LiInI4 in P2_1/c, No. 14, (11-1) slab
functional: r²SCAN+rVV10
surface energy: 0.15 J m-2

Ti5Si2C3 MAX phase, (01-15) slab
functional: r²SCAN
surface energy: 2.25 J m-2

HgAs2 in P4_12_12, No. 92, (101) slab
functional: r²SCAN
surface energy: 0.32 J m-2

Zn2SnSb2 in C2/m, No. 12, (510) slab
functional: r²SCAN+rVV10
surface energy: 0.60 J m-2

Mn3CrTe6 in P-31c, No. 163, (2-1-11) slab
functional: r²SCAN
surface energy: 0.39 J m-2

Ag4TeO5 in I4/m, No. 87, (101) slab
functional: r²SCAN
remark: may be polar
surface energy: 0.83 J m-2

Cu2MgSnS4 in I-4, No. 82, (101) slab
functional: r²SCAN+rVV10
surface energy: 0.68 J m-2

Li2Ca2NdYF12 in C2, No. 5, (13-1) slab
functional: r²SCAN
surface energy: 0.49 J m-2

Sr2Mn2OSe2F2 in I4/mmm, No. 139, (102) slab
functional: r²SCAN
surface energy: 0.72 J m-2

Fe2CoPt in P4/mmm, No. 123, (103) slab
functional: r²SCAN
surface energy: 2.19 J m-2

MgB12H9 in C2/m, No. 12, (20-1) slab
functional: r²SCAN
surface energy: 0.79 J m-2

ZrTiVMn3 in P6_3mc, No. 186, (20-23) slab, non-spin-polarized
functional: PBEsol
surface energy: 2.98 J m-2